First-principles data

CsC8 (P6/mmm) | r2SCAN | root mean square Fermi speed: 0.62 ×10⁶ m/s | coupling weighted logarithmic mean phonon energy: 43 meV | coupling weighted root mean square phonon energy: 120 meV | lambda times mean square phonon energy: 5100 meV² | phonon energy below which half of lambda lies: 75 meV | highest phonon energy: 190 meV
Y2CoGa8 (P4/mmm) | r2SCAN | root mean square Fermi speed: 0.73 ×10⁶ m/s | coupling weighted logarithmic mean phonon energy: 13 meV | coupling weighted root mean square phonon energy: 16 meV | lambda times mean square phonon energy: 120 meV² | phonon energy below which half of lambda lies: 12 meV | highest phonon energy: 32 meV
Ti3C2N (Immm) | r2SCAN | root mean square Fermi speed: 0.67 ×10⁶ m/s | coupling weighted logarithmic mean phonon energy: 46 meV | coupling weighted root mean square phonon energy: 54 meV | lambda times mean square phonon energy: 1100 meV² | phonon energy below which half of lambda lies: 44 meV | highest phonon energy: 91 meV
Mg5In2 (Ibam) | r2SCAN | root mean square Fermi speed: 0.85 ×10⁶ m/s | coupling weighted logarithmic mean phonon energy: 12 meV | coupling weighted root mean square phonon energy: 17 meV | lambda times mean square phonon energy: 110 meV² | phonon energy below which half of lambda lies: 12 meV | highest phonon energy: 34 meV
Ba5Al5Pb (P-6m2) | PBEsol + SOC | root mean square Fermi speed: 0.37 ×10⁶ m/s | coupling weighted logarithmic mean phonon energy: 10 meV | coupling weighted root mean square phonon energy: 15 meV | lambda times mean square phonon energy: 90 meV² | phonon energy below which half of lambda lies: 9.7 meV | highest phonon energy: 39 meV
Y3Au2 (P4/mbm) | PBEsol + SOC | root mean square Fermi speed: 0.17 ×10⁶ m/s | coupling weighted logarithmic mean phonon energy: 8.1 meV | coupling weighted root mean square phonon energy: 11 meV | lambda times mean square phonon energy: 51 meV² | phonon energy below which half of lambda lies: 8.9 meV | highest phonon energy: 20 meV
La3Pd2CuIn3 (P-62m) | r2SCAN | root mean square Fermi speed: 0.42 ×10⁶ m/s | coupling weighted logarithmic mean phonon energy: 10 meV | coupling weighted root mean square phonon energy: 12 meV | lambda times mean square phonon energy: 58 meV² | phonon energy below which half of lambda lies: 11 meV | highest phonon energy: 22 meV
cubic Laves phase SrPt2 | PBEsol + SOC | root mean square Fermi speed: 0.40 ×10⁶ m/s | coupling weighted logarithmic mean phonon energy: 11 meV | coupling weighted root mean square phonon energy: 12 meV | lambda times mean square phonon energy: 68 meV² | phonon energy below which half of lambda lies: 12 meV | highest phonon energy: 24 meV
A15 Nb3Sb | r2SCAN | root mean square Fermi speed: 0.36 ×10⁶ m/s | coupling weighted logarithmic mean phonon energy: 20 meV | coupling weighted root mean square phonon energy: 22 meV | lambda times mean square phonon energy: 160 meV² | phonon energy below which half of lambda lies: 21 meV | highest phonon energy: 31 meV
SrZn2 (Imma) | r2SCAN | root mean square Fermi speed: 0.50 ×10⁶ m/s | coupling weighted logarithmic mean phonon energy: 9.1 meV | coupling weighted root mean square phonon energy: 11 meV | lambda times mean square phonon energy: 62 meV² | phonon energy below which half of lambda lies: 9.6 meV | highest phonon energy: 20 meV
ScSn2 (I41/amd) | PBEsol + SOC | root mean square Fermi speed: 0.55 ×10⁶ m/s | coupling weighted logarithmic mean phonon energy: 13 meV | coupling weighted root mean square phonon energy: 16 meV | lambda times mean square phonon energy: 110 meV² | phonon energy below which half of lambda lies: 14 meV | highest phonon energy: 28 meV
Hf4C3N (Pm-3m) | r2SCAN | root mean square Fermi speed: 0.86 ×10⁶ m/s | coupling weighted logarithmic mean phonon energy: 36 meV | coupling weighted root mean square phonon energy: 51 meV | lambda times mean square phonon energy: 880 meV² | phonon energy below which half of lambda lies: 58 meV | highest phonon energy: 90 meV